With HSE06, we obtain for the (100) surface of NaNiF3 (Pnma) (ending in 2 F over Na, from the bulk band edges) an ionization energy of 8.51 eV.